harmonic transition-state theory on RPBE//rev-vdW-DF2 run on reaction Ir(MeCp)(chd)* → Ir(cyclo[C(CH2)CHCHCHCH])(chd)* + H* on Ir(211) precovered with 1.6 (MeCp) per nm², 1.82 nm² cell, chd: 1,3-cyclohexadiene (remark: an adsorbate's ring lies on the surface, and has nearly left its metal; may be too fast, as any rise to the separated fragments isn't counted; the reactant is unbound in this method, so this means little) finished: log10 kf(200 °C) in s⁻¹ = 13.0, log10 kf(300 °C) in s⁻¹ = 13.1, log10 kf(400 °C) in s⁻¹ = 13.1
harmonic transition-state theory on optB88-vdW//rev-vdW-DF2 run on reaction SiHCl3* → SiHCl2* + Cl* on Si-terminated CoSi2(111) precovered with 3.4 acac per nm², 1.49 nm² cell, acac: acetylacetonate (remark: the same calculation in rev-vdW-DF2 missed its lab check on clean surfaces' barriers; the layer rearranges into a lower form than its reference; the layer has a lower arrangement that the search missed; the barrier may be too high, as the path starts above the reactants' lowest state; counts from the reactant's rearranged layer; the top may be too high, as its layer is in a higher form than the reactant's; the barrier may be too low, as DFT didn't follow the whole path) finished: log10 kf(200 °C) in s⁻¹ = -5.8, log10 kf(300 °C) in s⁻¹ = -2.5, log10 kf(400 °C) in s⁻¹ = -0.2
harmonic transition-state theory on r2SCAN+rVV10//rev-vdW-DF2 run on CH3CH(CH3)OH* → CH3C(CH3)OH* + H* step on the (0001) facet of Ru precovered with 0.6 p-cymene per nm², 1.59 nm² cell, cymene: p-cymene (remark: the same calculation in rev-vdW-DF2 missed its lab check on clean surfaces' barriers; may be too fast, as any rise to the separated fragments isn't counted) finished: log10 kf(200 °C) in s⁻¹ = 4.9, log10 kf(300 °C) in s⁻¹ = 6.2, log10 kf(400 °C) in s⁻¹ = 7.1
harmonic transition-state theory on optB88-vdW//rev-vdW-DF2 run on Al(C2H5)3_ad → Al(C2H5)2_ad + C2H5_ad on Ti-precovered Al3Ti(110) (Al-term., 17.9 Ti_ad/nm²), cell cross-section 1.4 nm^2 (remark: the same calculation in rev-vdW-DF2 missed its lab check on clean surfaces' barriers; the program warned about an electronic state; an adsorbed state may be short-lived; it may split as it lands; no saddle, and the path may rise further; may be too fast, as any rise to the separated fragments isn't counted) finished: log10 kf(200 °C) in s⁻¹ = 12.4, log10 kf(300 °C) in s⁻¹ = 12.5, log10 kf(400 °C) in s⁻¹ = 12.5
harmonic transition-state theory on optB88-vdW//rev-vdW-DF2 run on HI* → H* + I* on Al-terminated D0₂₃-ZrAl3(110) (remark: the same calculation in rev-vdW-DF2 missed its lab check on barriers) finished: log10 kf(200 °C) in s⁻¹ = 12.3, log10 kf(300 °C) in s⁻¹ = 12.3, log10 kf(400 °C) in s⁻¹ = 12.2, log₁₀(k_−1/s⁻¹), reverse step, per site with θ = 1 for each reacting adsorbate, T = 300 °C = -3.4, log10 of the reaction probability per gas-surface collision at 300 °C = 0.0
harmonic transition-state theory on optB88-vdW//rev-vdW-DF2 run on decomposition of Si3H8* to SiH3SiH2* + SiH3* on CO-covered Ni/Si-terminated NiSi(111) at 8.6 CO/nm², cell cross-section 1.16 nm^2 (remark: the same calculation in rev-vdW-DF2 missed its lab check on clean surfaces' barriers; the surface itself rearranges; the barrier may be too high, as the path starts above the reactants' lowest state; the layer rearranges into a higher form than its reference, and a lower one may exist) finished: log10 kf(200 °C) in s⁻¹ = -25.0, log10 kf(300 °C) in s⁻¹ = -18.7, log10 kf(400 °C) in s⁻¹ = -14.2
harmonic transition-state theory on optB88-vdW//rev-vdW-DF2 run on the reaction Ta(CH3OH)(CH3O)3(NH)* → Ta(CH3O)3(NH)* + CH3OH* on N-terminated ε-TaN(10-11) (remark: the same calculation in rev-vdW-DF2 missed its lab check on barriers) finished: log10 kf(200 °C) in s⁻¹ = 10.0, log10 kf(300 °C) in s⁻¹ = 10.6, log10 kf(400 °C) in s⁻¹ = 11.0, log₁₀(k_−1/s⁻¹), reverse step, per site with θ = 1 for each reacting adsorbate, T = 300 °C = 1.7
harmonic transition-state theory on r2SCAN+rVV10//rev-vdW-DF2 run on the reaction CH3OH* + Br* → CH3O* + HBr* on Mo(321) precovered with 6.3 Br per nm², 1.11 nm² cell (remark: the same calculation in rev-vdW-DF2 missed its lab check on clean surfaces' barriers) finished: base-10 logarithm of the per-site forward rate constant in s⁻¹ at 200 °C and unit coverages = 4.4, base-10 logarithm of the per-site forward rate constant in s⁻¹ at 300 °C and unit coverages = 5.9, base-10 logarithm of the per-site forward rate constant in s⁻¹ at 400 °C and unit coverages = 6.9, log₁₀(k_−1/s⁻¹), reverse step, per site with θ = 1 for each reacting adsorbate, T = 300 °C = 10.1